{"formula": "tetragonal ScSbSe", "sg": "P4/nmm", "xc": "HISS+SOC", "calculated band gap [eV]": 0.00}
{"formula": "Cs5K3S2Se2", "sg": "Cm", "case": "+2.4% uniaxial strain along [100], other dimensions held", "xc": "HSE06", "calculated band gap [eV]": 2.72}